| Crystal | Case | Theory | Remark | Pt Bader charge (ground state) [e] | Bader charge of Pt with the core hole (hole charge included) [e] |
|---|---|---|---|---|---|
| clean Pt(111) | surface Pt atom (bonded to 9 Pt, and to C and O of the adsorbate; 0.4 Å above the adsorbate-free surface's top heavy atom) beside the adsorbed product of the step OMe* → O* + CH3* (earlier: OMe is adsorbed alone), areal coverage of 0.94 per square nanometer | r²SCAN on r²SCAN+rVV10 geometries | the program warned about the relaxation's electronic state; the product may have lower forms | 0.29 | 0.27 |